DFT results

Calculations on NaLaHfSnO6 (space group I-4) with r2SCAN (remark: doubtful: the cell and its end members may not have kept one structure) yield a ΔE_mix vs. I-42m NaLaHf2O6 and I-42m NaLaSn2O6 of -10.85 meV/atom.